DFT results

RhCaGeN [P4/nmm, #129]
functional: HLE17
density of states within about 0.4 eV of the Fermi level: 0.237 states/eV per atom

Co2PtCuO4 [P2/c, #13], 2 + 2 superlattice
functional: DFT (r2SCAN)
density of states within about 0.4 eV of the Fermi level: 0.259 states/eV per atom

Cu6SrBaSi2 [P-4m2, #115], 1 + 1 superlattice
functional: hybrid DFT (HSE06)
density of states within about 0.4 eV of the Fermi level: 0.356 states/eV per atom

AuCuNi4 [P-3m1, #164], 1 + 1 superlattice
functional: DFT (LDA)
density of states within about 0.4 eV of the Fermi level: 1.415 states/eV per atom
spin polarisation near the Fermi level: -48.19 %
largest spin moment on one atom: 0.525 μB

HfSb2 [P4/nmm, #129]
functional: vdW-DF
density of states within about 0.4 eV of the Fermi level: 0.376 states/eV per atom

In3AuPt [P2/m, #10], 1 + 1 superlattice
functional: LDA (VWN)
density of states within about 0.4 eV of the Fermi level: 0.328 states/eV per atom

Ti3S [Cmcm, #63]
functional: hybrid DFT (HSE06)
density of states within about 0.4 eV of the Fermi level: 0.472 states/eV per atom

Co4NbLu [F-43m, #216]
functional: TASK
remark: doubtful: the cells may be in different spin or electronic states, so their differences needn't come from the stated change
density of states within about 0.4 eV of the Fermi level: 1.111 states/eV per atom

Zr3AlC [Pm-3m]
functional: hybrid DFT (HSE06)
remark: doubtful: the average over energy may be far from the value at the Fermi level itself, and can even change the other way
density of states within about 0.4 eV of the Fermi level: 0.379 states/eV per atom

BiMnNi6 [Fm-3m, #225], 1 + 1 superlattice
functional: PBEsol+SOC
density of states within about 0.4 eV of the Fermi level: 0.942 states/eV per atom
largest spin moment on one atom: 3.414 μB
largest orbital moment on one atom, in size: 0.019 μB

ZrTaSiGe3 [Pmm2], 2 + 2 superlattice
functional: DFT (r2SCAN)
density of states within about 0.4 eV of the Fermi level: 0.475 states/eV per atom

Ti6AlSn [P-3m1], 2 + 2 superlattice
functional: WC
density of states within about 0.4 eV of the Fermi level: 1.121 states/eV per atom

HgAuAgLi2Hf [Pm, #6], 1 + 1 superlattice
functional: r2SCAN+SOC
density of states within about 0.4 eV of the Fermi level: 0.384 states/eV per atom

GaAlAu4Mg2 [P-3m1, #164], 1 + 1 superlattice
functional: PBEsol+D3(BJ)
density of states within about 0.4 eV of the Fermi level: 0.209 states/eV per atom

A15 Ta3Ge
functional: rSCAN
density of states within about 0.4 eV of the Fermi level: 0.908 states/eV per atom

Al3Cu2 [P-3m1, #164]
functional: HISS
density of states within about 0.4 eV of the Fermi level: 0.196 states/eV per atom

φ-AgIn2 [I4/mcm]
functional: vdW-DF-cx
density of states within about 0.4 eV of the Fermi level: 0.398 states/eV per atom

SnNi2Gd2Ge [P-6m2, #187], 1 + 1 superlattice
functional: SCAN+rVV10
density of states within about 0.4 eV of the Fermi level: 0.637 states/eV per atom
spin polarisation near the Fermi level: 2.38 %
largest spin moment on one atom: 6.913 μB

GaTaNb [P6_3/mmc, #194]
functional: DFT (r2SCAN)
density of states within about 0.4 eV of the Fermi level: 0.684 states/eV per atom

Rh5Ru5Cr2 [Pmma, #51], 2 + 2 superlattice
functional: TASK
density of states within about 0.4 eV of the Fermi level: 1.056 states/eV per atom

PtTi3 [Pm-3n, #223]
functional: optB86b-vdW
density of states within about 0.4 eV of the Fermi level: 1.267 states/eV per atom

Ru2MoTaSi2 [Pmm2, #25], 1 + 1 superlattice
functional: DFT (PBEsol)
density of states within about 0.4 eV of the Fermi level: 0.503 states/eV per atom

WPtCu [P4/nmm]
functional: DFT (r2SCAN)
density of states within about 0.4 eV of the Fermi level: 0.407 states/eV per atom

GaAu3Ca [I4mm, #107]
functional: DFT (LDA)
density of states within about 0.4 eV of the Fermi level: 0.393 states/eV per atom